Simulation summary

compound; symmetry; system; functional; remark; static dielectric constant κ; observed
LaRhF6; R-3; in the unit cell of YRhF6; r²SCAN; -; 7.8; -
Sc2InGaN4; R3m; -; PBEsol; -; 47.8; -
CaGaAsO; P63mc; -; r²SCAN; -; 13.1; -
BiSF; P63mc; -; PBEsol; -; 28.5; -
Mg2Sn2Se3Te; Cm; biaxially strained by -1% in the (100) plane; PBEsol; doubtful; 69.5; -
MgCdZnTeSe2; C2; -; r²SCAN; -; 9.2; -
GaRhF6; R-3; -; PBEsol; -; 6.0; -
Al2GeSe; I-42d; +1% biaxial strain in the (001) plane; r²SCAN; -; 12.3; -
InSbO3; R3m; -; PBEsol; -; 10.1; -
B6Sb5P; P31m; strained +1.5% in shear between [11-20] and [0001]; PBEsol; doubtful; 11.8; -
LuScSi2O7; C2; -; r²SCAN; -; 9.3; -
Na2ThPbSeS3; Pm; -; PBEsol; -; 20.2; -
LaYGeMoO8; I-4; -; PBEsol; -; 17.1; -
NaLiTiTeO6; R3; -; r²SCAN; -; 12.2; -
LaSF; P-6m2; -; PBEsol; -; 18.6; -
BaYSe2F; P4/mmm; biaxially strained by -3% in the (001) plane; r²SCAN; -; 22.3; -
Sr2MgN6C6O6; R-3; -; r²SCAN+D3(BJ)-ATM; -; 8.1; -
Sr2La2NaLiS2Se4; Amm2; -; r²SCAN; -; 16.3; -
MgCdO2; Pmmn; -; PBEsol; -; 20.4; -
zinc-blende MgTe; -; -1% axial strain in the [001] direction; PBEsol+D3(BJ)-ATM; -; 7.7; unstrained MgTe (β, wurtzite, P63mc): static permittivity = 6.1
CsLiHgS2; I-4m2; -; PBEsol; doubtful; 13.5; -
RbK2P; Fm-3m; -; PBEsol; doubtful; 20.0; -
Ra2LaAsO6; Fm-3m; -; r²SCAN; -; 21.3; -
Li2RaSiS4; I-42m; -; r²SCAN+D4; -; 8.5; -
Hg2As3P; Pc; -; r²SCAN; doubtful; 19.3; -
Mg3Zn3SnO8; C2/m; -; r²SCAN; -; 14.4; -
Ba2Zn2OSe2F2; I4/mmm; -; r²SCAN+D4; -; 22.2; -
AlGaS3; Cc; -; r²SCAN; -; 8.5; -
Al5C3N; P63mc; biaxially strained by +3% in the (10-10) plane; r²SCAN; -; 15.3; -
CsBrF2; Pnnm; +1.5% biaxial strain in the (010) plane; r²SCAN; -; 5.3; -
KAlC2O6; R-3; -; r²SCAN; -; 5.8; -
KNaLiVTe4; I-4; -; r²SCAN; doubtful; 13.1; -